compound  space group  system  method  remark  result
In3Al2P5 (indium aluminum phosphide)  C2/m  zinc replacing aluminum (ZnAl), 1 in 6  DFT-LDA  -  DOS within ~0.4 eV of EF 0.461 states/eV per atom
c-trizirconium tetranitride  I-43d  iron replacing zirconium (FeZr), 1 in 12  TASK  doubtful: the moment doesn't fit the electron count, so bands are partly filled on this k-mesh  M_tot per cell 4.22 Bohr magnetons; maximum local spin moment 3.636 Bohr magnetons
gamma2-Cr5Al8  -  tin replacing aluminum (SnAl) (next to 9 Al and 3 Cr), 1 in 16  GGA-PBEsol  -  lattice parameter a 12.90 Å; lattice constant c 7.741 Å; mean dopant-site bond length (CN = 12) 2.730 Å; per-atom volume change ΔV/V0 3.259 %
MgCr5Te3Se5  Cm  -  optB88-vdW  doubtful: it includes the strain energy of another functional's geometry  mixing energy relative to MgCr5Te8 and MgCr5Se8 in the F-43m structure 3.939 meV/atom
SrSn2As2 (strontium tin arsenide)  R-3m  (11-20) slab, 8.4 Å film  DFT-LDA  doubtful: it includes the strain energy of another functional's geometry  surface energy per unit area 0.69 J m⁻²
Li2AlGaSe4 (lithium aluminum gallium selenide)  Pc  -  GGA-PBEsol  -  ΔEf -0.97 eV atom⁻¹
YCuSnS3  Ama2  -  HSE  -  median ħω of optical transitions 5.226 eV
BaRhSbF  P4/nmm  -  DFT-LDA  -  calculated bandgap energy 0.00 eV
Ti3Cr3CN5  P3m1  phosphorus replacing nitrogen (PN) (site 1 of 5), 1 in 20  PET-OMat-S (machine-learned potential)  not the ground state  substitutional energy 4.11 eV
CsZnAs  C2/m  -  TM  doubtful: it includes the strain energy of another functional's geometry  ΔEf -0.41 eV atom⁻¹
potassium tetrafluoridobromate(III)  I4/mcm  neutral vacancy on the fluorine sublattice (VF), 24-atom cell  SCAN0  doubtful  calculated maximum bandgap in the neighbourhood of the Fermi energy 3.976 eV
strontium aluminum niobate  Fm-3m  selenium replacing niobium (SeNb), 1 in 4  r²SCAN  -  M_tot per cell 1 Bohr magnetons; maximum local spin moment 0.182 Bohr magnetons